DFT results

Crystal & Space group & System & Theory & Remark & Configurational energy (Pnnm ordering taken as zero) [meV per atom] \\
\hline
Ba2SO & Pmma, orthorhombic & P2/m order with 50% unlike pairs & r2SCAN meta-GGA & doubtful: a label or description may not fit the structure that was computed & -1.735 \\